First-principles data

m-ZrO2 (011) slab in vacuum (P21/c, 8 cation layers), with 3 × (O replaced by NH) on each face per 38 Å² cell by one-shot HSE06 on r2SCAN+rVV10 orbitals and geometries (remark: not checked against measurements; sensitive to the arrangement of H; the k-mesh can miss a band edge) -> ionisation energy (mean of both faces) 5.97 eV, electron affinity (mean of both faces) 1.25 eV, calculated band gap (counting any surface states) 4.7 eV
Pca2_1 HfO2 (001) slab in vacuum (6 cation layers), polar axis c, at +1.5% biaxial strain, with 1 × (OH⁻ added on the positive face and H⁺ added on the negative face) per 27 Å² cell by r2SCAN+rVV10 (remark: not checked against measurements; sensitive to the arrangement of H; the k-mesh can miss a band edge) -> ionisation energy (polarization's positive face) 6.66 eV, ionisation energy (polarization's negative face) 6.37 eV, electron affinity (polarization's positive face) 2.66 eV, electron affinity (polarization's negative face) 2.37 eV, calculated band gap (counting any surface states) 4.0 eV